Simulation summary

formula	space group	theory	calculated density [g/cm3]	cohesion energy [eV atom⁻¹]	experimental value
magnesium aluminium oxide	Imma	r2SCAN	3.60	6.12	MgAl2O4 (Fd-3m): cohesive energy 6.101 eV per atom; MgAl2O4 (spinel, Fd-3m): density 3.582 g/cm³ (299 K, X-ray cell volume)